Computed values

Q: What does HSE06 give for the (110) surface of NaCuC2 in P4/mmm (7.9 Å film)?
A: The surface energy σ is 0.2 J m-2.

Q: What does PET-OMat-S (machine-learned potential) give for Ir2Zr(001) in #141 (6.2 Å slab)?
A: The surface energy σ is 2.2 J m-2.

Task: estimate the r2SCAN+rVV10 result for the (010) surface of Pt5NiGeSi2 in Amm2 (5.8 Å film) (remark: doubtful: it includes the strain energy of another functional's geometry).
Answer: surface energy σ 2.0 J m-2

Task: estimate the r2SCAN+D3(BJ)+SOC result for MoWGeSi3(010) in #63 (4.0 Å slab).
Answer: surface energy σ 2.5 J m-2

Q: What does LDA (VWN) give for the (110) surface of ScNi5Al4 in P4/mmm (8.2 Å film) (remark: doubtful: it includes the strain energy of another functional's geometry)?
A: The surface energy σ is 1.8 J m-2.

Task: estimate the r2SCAN+rVV10+SOC result for GaInAsSb(110) in #17 (17.3 Å slab) (remark: doubtful: it includes the strain energy of another functional's geometry).
Answer: surface energy σ 0.6 J m-2

Task: estimate the PET-OMat-S (machine-learned potential) result for W8Nb2Ta(001) in #12 (13.7 Å slab).
Answer: surface energy σ 3.3 J m-2

Q: What does HSE06 give for Sn3Ni3Au(010) in #8 (8.0 Å slab) (remark: doubtful: it includes the strain energy of another functional's geometry)?
A: The surface energy σ is 1.2 J m-2.

Task: estimate the r2SCAN+SOC result for Ru3V2Ge2(11-20) in #160 (6.2 Å slab) (remark: doubtful: it includes the strain energy of another functional's geometry).
Answer: surface energy σ 2.3 J m-2

Q: What does SevenNet-l3i5 (machine-learned potential) give for the (110) surface of V2Al3 in P4/m (8.5 Å film)?
A: The surface energy σ is 2.2 J m-2.

Task: estimate the PET-OMat-S (machine-learned potential) result for the (11-20) surface of SrRuFeO6 in P312 (10.1 Å film).
Answer: surface energy σ 0.4 J m-2

Task: estimate the PBEsol result for Ca2MgSbBi(100) in #36 (9.4 Å slab).
Answer: surface energy σ 0.8 J m-2